Calculated properties

Re on AlAs(001)
functional: r2SCAN with HSE06 band edges
remark: this method failed a lab check: a barrier's change between two contacts on one III–V crystal; this method failed a lab check: a barrier's change between two nitrides or other such compounds on Si or Ge
E_c − E_F at the interface: 1.07 eV
E_F − E_v at the interface: 0.92 eV

NiAl/GaN(0001) stack
functional: r2SCAN
energy per unit interface area: -0.04 J/m²